crystal, case, method, remark, distance from the H solute to the nearest Mo atom [Å], distance from the H solute to the nearest O atom [Å], atoms-in-molecules (AIM) charge of the H solute atom [e], Voronoi cell volume of the H solute [Å³]
interstitial H at the coincidence interface of tetragonal MoSi2(110) with O-terminated α-quartz SiO2(0001), "most energetically favourable site, 1 impurity atom per 1.59 nm², cell matching 9:7, misorientation 19°, strain on SiO2 4.4%/4%", DFT (r2SCAN), "an idealized interface, with no sites tried inside the SiO2; the partner has distorted", 1.85, 2.53, -0.38, 17.0